[r2SCAN] amorphous Ti0.55Si0.2N0.25 (remark: a learned potential made the glass): harmonic specific heat at 500 K = 0.648 kJ/(kg K), harmonic specific heat at 600 K = 0.664 kJ/(kg K)
[r2SCAN+rVV10] amorphous Zn0.49Si0.3In0.21O1.405 (remark: a learned potential made the glass): harmonic specific heat at 500 K = 0.596 kJ/(kg K), harmonic specific heat at 600 K = 0.620 kJ/(kg K)
[r2SCAN+rVV10] a-Sn–W–Al–O (20.5 at.% Sn, 6.4 at.% W, 5.1 at.% Al and 67.9 at.% O) (remark: a learned potential made the glass): harmonic specific heat at 100 K = 0.156 kJ/(kg K), harmonic specific heat at 150 K = 0.232 kJ/(kg K), harmonic specific heat at 200 K = 0.293 kJ/(kg K), harmonic specific heat at 250 K = 0.339 kJ/(kg K), harmonic specific heat at 300 K = 0.375 kJ/(kg K), harmonic specific heat at 400 K = 0.422 kJ/(kg K)
[r2SCAN+rVV10] amorphous Ti0.33Pb0.28Nb0.2Si0.19O1.82 (remark: a learned potential made the glass; the cells have voids): harmonic specific heat at 100 K = 0.183 kJ/(kg K), harmonic specific heat at 150 K = 0.262 kJ/(kg K), harmonic specific heat at 200 K = 0.323 kJ/(kg K), harmonic specific heat at 250 K = 0.370 kJ/(kg K), harmonic specific heat at 300 K = 0.406 kJ/(kg K), harmonic specific heat at 400 K = 0.454 kJ/(kg K)
[r2SCAN+rVV10] amorphous Sn0.05Ge0.19Se0.76 (remark: a learned potential made the glass): harmonic specific heat at 100 K = 0.215 kJ/(kg K), harmonic specific heat at 150 K = 0.257 kJ/(kg K), harmonic specific heat at 200 K = 0.278 kJ/(kg K), harmonic specific heat at 250 K = 0.289 kJ/(kg K), harmonic specific heat at 300 K = 0.296 kJ/(kg K), harmonic specific heat at 400 K = 0.303 kJ/(kg K)
[r2SCAN+rVV10] amorphous B0.51Al0.29Si0.2O1.6 (remark: a learned potential made the glass): harmonic specific heat at 100 K = 0.299 kJ/(kg K), harmonic specific heat at 150 K = 0.457 kJ/(kg K), harmonic specific heat at 200 K = 0.597 kJ/(kg K), harmonic specific heat at 250 K = 0.717 kJ/(kg K), harmonic specific heat at 300 K = 0.820 kJ/(kg K), harmonic specific heat at 400 K = 0.981 kJ/(kg K)
[r2SCAN+rVV10] a-Zn–Ga–Al–O (24.2 at.% Zn, 13 at.% Ga, 7.6 at.% Al and 55.2 at.% O) (remark: a learned potential made the glass): harmonic specific heat at 100 K = 0.232 kJ/(kg K), harmonic specific heat at 150 K = 0.335 kJ/(kg K), harmonic specific heat at 200 K = 0.417 kJ/(kg K), harmonic specific heat at 250 K = 0.479 kJ/(kg K), harmonic specific heat at 300 K = 0.525 kJ/(kg K), harmonic specific heat at 400 K = 0.585 kJ/(kg K)
[r2SCAN+rVV10] amorphous Ga0.4In0.32Zn0.28O1.36 (remark: a learned potential made the glass): harmonic specific heat at 500 K = 0.507 kJ/(kg K), harmonic specific heat at 600 K = 0.523 kJ/(kg K)